DFT results

Task: estimate the transition-state theory on ωB97M-V//r2SCAN+rVV10 result for the etch step (*NH)(*O)2SiF + HF(g) + H2O(g) → (*O)2SiF2···*NH2 + H2O(g) (HF adding across the Si-N back bond, with H2O as the proton's relay; NH in place of one of the site's O neighbours) on silanol-terminated alpha-cristobalite SiO2 (101) surface, 4.9 OH nm⁻², all single silanols (cell area 1.63 nm²) (remark: r2SCAN+rVV10 missed its lab check on barriers).
Answer: log10 of the rate constant of crossing the barrier in s⁻¹ (from the adsorbed state, 25 °C) -4.2, log10 of the rate constant of crossing the barrier in s⁻¹ (from the adsorbed state, 250 °C) 2.5 and log10 of the rate constant of crossing the barrier in s⁻¹ (from the adsorbed state, 600 °C) 6.0

Q: What does transition-state theory on HSE06-D3(BJ)//r2SCAN+rVV10 give for the reaction Si-H* + AlMe2(OiPr) → Si-Me* + AlHMe(OiPr) (ligand's swap with surface hydrogen) on hydrogen-passivated Si(100)-2×1 surface with one H bonded to each dimer Si atom (simulation cell of area 1.18 nm²) (remark: not checked against measurements)?
A: The log10 of the rate constant of crossing the barrier in s⁻¹ (from the adsorbed state, 100 °C) is -2.9, the log10 of the rate constant of crossing the barrier in s⁻¹ (from the adsorbed state, 200 °C) is 0.1, the log10 of the rate constant of crossing the barrier in s⁻¹ (from the adsorbed state, 300 °C) is 2.1 and the log10 of the rate constant of crossing the barrier in s⁻¹ (from the adsorbed state, 400 °C) is 3.5.

Task: estimate the transition-state theory on HSE06-D3(BJ)//r2SCAN+rVV10 result for the reaction O-H* + AlMe2Cl → O-AlMeCl* + CH4 (first ligand exchange) on hydroxylated HfO2 (monoclinic) (001), 7.6 bridging OH/nm^2 (surface supercell of 1.06 nm²) (remark: r2SCAN+rVV10 missed its lab check on barriers).
Answer: log10 of the rate constant of crossing the barrier in s⁻¹ (from the adsorbed state, 100 °C) 7.5, log10 of the rate constant of crossing the barrier in s⁻¹ (from the adsorbed state, 200 °C) 8.6, log10 of the rate constant of crossing the barrier in s⁻¹ (from the adsorbed state, 300 °C) 9.4 and log10 of the rate constant of crossing the barrier in s⁻¹ (from the adsorbed state, 400 °C) 9.9

Q: What does transition-state theory on HSE06-D3(BJ)//r2SCAN+rVV10 give for the reaction Cl* + H* → HCl(g) (recombinative desorption) at neighbouring atoms of two dimers in one row (Si-Cl and Si-H) on otherwise clean 2×1 surface of fully strained Si0.5Ge0.5(001) on Si, in-plane strain −2.0% (surface supercell of 2.36 nm²) (remark: r2SCAN+rVV10 missed its lab check on barriers; one random arrangement of the alloy; the products lie above the transition state; the saddle may be that of another motion)?
A: The log10 of the rate constant of crossing the barrier in s⁻¹ (400 °C) is -2.1, the log10 of the rate constant of crossing the barrier in s⁻¹ (600 °C) is 1.7, the log10 of the rate constant of crossing the barrier in s⁻¹ (800 °C) is 4.1 and the log10 of the rate constant of crossing the barrier in s⁻¹ (1000 °C) is 5.7.

Task: estimate the transition-state theory on rev-vdW-DF2//r2SCAN+rVV10 result for the reaction O-H* + HfCl4 → O-HfCl3* + HCl (first ligand exchange) on GaN(0001), with OH on three in four of the top Ga atoms and H2O on the rest (surface supercell of 1.05 nm²) (remark: r2SCAN+rVV10 missed its lab check on barriers; other bonds change too; the polar slab has an unscreened field).
Answer: log10 of the rate constant of crossing the barrier in s⁻¹ (from the adsorbed state, 100 °C) 0.1, log10 of the rate constant of crossing the barrier in s⁻¹ (from the adsorbed state, 200 °C) 2.7, log10 of the rate constant of crossing the barrier in s⁻¹ (from the adsorbed state, 300 °C) 4.4 and log10 of the rate constant of crossing the barrier in s⁻¹ (from the adsorbed state, 400 °C) 5.6

Task: estimate the transition-state theory on r2SCAN+rVV10 result for the reaction O-H* + Hf(NMe2)4 → O-Hf(NMe2)3* + HNMe2 (first ligand exchange) on hydroxylated wurtzite ZnO(0001), with 5.6 bridging OH per nm² (1.08 nm² cell) (remark: this method missed its lab check on barriers; the polar slab has an unscreened field).
Answer: log10 of the rate constant of crossing the barrier in s⁻¹ (from the adsorbed state, 100 °C) 11.3, log10 of the rate constant of crossing the barrier in s⁻¹ (from the adsorbed state, 200 °C) 11.6, log10 of the rate constant of crossing the barrier in s⁻¹ (from the adsorbed state, 300 °C) 11.8 and log10 of the rate constant of crossing the barrier in s⁻¹ (from the adsorbed state, 400 °C) 11.9

Q: What does transition-state theory on ωB97M-V//r2SCAN+rVV10 give for the reaction C3H8(g) → CH(CH3)2* + H* (dissociative adsorption; CH(CH3)2 goes to the Si atom and H to the C atom) at an atom of a step's edge and a top atom bonded to it (bare C and bare Si) on H-covered 4H-SiC(0001) with bilayer steps, apart from the reacting sites (surface supercell of 2.62 nm²) (remark: r2SCAN+rVV10 missed its lab check on barriers)?
A: The log10 of the rate constant of crossing the barrier in s⁻¹ (from the adsorbed state, 1100 °C) is 8.7 and the log10 of the rate constant of crossing the barrier in s⁻¹ (from the adsorbed state, 1350 °C) is 9.4.

Task: estimate the transition-state theory on HSE06-D3(BJ)//r2SCAN+rVV10 with a ωB97M-V cluster correction result for the etch step (*N)3SiF + HF(g) + H2O(g) → (*N)2SiF2 + *NH + H2O(g) (HF breaking the Si-N back bond, with H2O as the proton's relay) on amorphous Si3N4 with 4.3 NH2 and 4.3 NH per nm² (at the Si that starts bonded to F at 1.61, N at 1.74, N at 1.74 and N at 1.75 Å, whose 1.74 Å bond breaks, 1.16 nm² cell) (remark: r2SCAN+rVV10 missed its lab check on barriers; a lower path may exist; its edge-sharing tetrahedra may be unusually reactive; one patch of a glass that a learned potential made; one site of one small amorphous model; the surface is metastable, as it has a lower form).
Answer: log10 of the rate constant of crossing the barrier in s⁻¹ (from the adsorbed state, 25 °C) -20.7, log10 of the rate constant of crossing the barrier in s⁻¹ (from the adsorbed state, 250 °C) -6.3 and log10 of the rate constant of crossing the barrier in s⁻¹ (from the adsorbed state, 600 °C) 1.3

Task: estimate the transition-state theory on HSE06-D3(BJ)//r2SCAN+rVV10 result for the reaction O-H* + O-SiH3* → (O)2SiH2* + H2 (later ligand exchange; following O-H* + SiH3(NiPr2) → O-SiH3* + HNiPr2; the grafted Si is bonded to one O of the surface) on (0001)-oriented α-Al2O3 with a hydroxylated surface, 15.3 bridge-bonded OH per nm² (surface supercell of 1.37 nm²) (remark: r2SCAN+rVV10 missed its lab check on barriers).
Answer: log10 of the rate constant of crossing the barrier in s⁻¹ (100 °C) -4.6, log10 of the rate constant of crossing the barrier in s⁻¹ (200 °C) -1.1, log10 of the rate constant of crossing the barrier in s⁻¹ (300 °C) 1.2 and log10 of the rate constant of crossing the barrier in s⁻¹ (400 °C) 2.9

Q: What does transition-state theory on ωB97M-V//r2SCAN+rVV10 give for the reaction O-H* + SiH2(NEt2)2 → O-SiH2(NEt2)* + HNEt2 (first ligand exchange) on hydroxylated ZrO2 (monoclinic) (-111), 4.5 bridging OH/nm^2 (surface supercell of 1.33 nm²) (remark: r2SCAN+rVV10 missed its lab check on barriers; a higher saddle may lie on the way; the products lie above the transition state)?
A: The log10 of the rate constant of crossing the barrier in s⁻¹ (from the adsorbed state, 100 °C) is 6.8, the log10 of the rate constant of crossing the barrier in s⁻¹ (from the adsorbed state, 200 °C) is 8.0, the log10 of the rate constant of crossing the barrier in s⁻¹ (from the adsorbed state, 300 °C) is 8.9 and the log10 of the rate constant of crossing the barrier in s⁻¹ (from the adsorbed state, 400 °C) is 9.5.

Task: estimate the transition-state theory on HSE06-D3(BJ)//r2SCAN+rVV10 with a ωB97M-V cluster correction result for the reaction SiHCl3(g) → SiHCl2* + Cl* (dissociative adsorption) at the two atoms of one dimer (bare Si and bare Si) on otherwise hydrogen-covered Si0.75Ge0.25(001)-(2×1) surface (surface supercell of 2.41 nm²) (remark: r2SCAN+rVV10 missed its lab check on barriers; one random arrangement of the alloy).
Answer: log10 of the rate constant of crossing the barrier in s⁻¹ (from the adsorbed state, 800 °C) 10.8 and log10 of the rate constant of crossing the barrier in s⁻¹ (from the adsorbed state, 1000 °C) 11.0